DFT results

crystal & space group & case & method & remark & isotropic HFCC of ²⁹Si [MHz] & axial component b of the ²⁹Si hyperfine tensor (A∥ = a + 2b) [MHz] \\
\hline
diamond cubic Si & Fd-3m & interstitial Rh, charge 0, spin 1/2, about C2v symmetry, nucleus: Si with 4 Si at 2.36 Å, 6.05 Å from the atom with the most spin, mean of 4 alike & DD-PBE0 on HSE06 geometries & sensitive to the k-mesh; the isotropic part lacks core polarization & -2.76 & -0.88 \\